Calculated properties

formula	functional	Si–Cl bond distance in the adsorbate [Å]
SiClOCH(CH2N(CH3)2)(CH3) on the Ni-terminated δ-Ni2Si(100) surface (b < a < c)	rev-vdW-DF2	2.10
SiClOC(CH3)(CHC(CH3)(O)) surface species on (011)-oriented, Si-terminated IrSi (axes chosen so that b < a < c)	rev-vdW-DF2	2.10